Simulation summary

[WC] orthorhombic MgZn5SiO8 [Immm, orthorhombic]: calculated smallest direct gap = 1.613 eV
[PBE0] trigonal Hg2CdSeTe2 [P3m1, trigonal]: calculated smallest direct gap = 0.701 eV